Computed values

zinc-blende GaAs [F-43m], Ga on As's site next to interstitial H, charge 0, spin 1/2, about Cs symmetry by PBEsol on HSE06 geometries => total arsenic spin population 0.47 electrons, total gallium spin population 0.49 electrons, total hydrogen spin population 0.04 electrons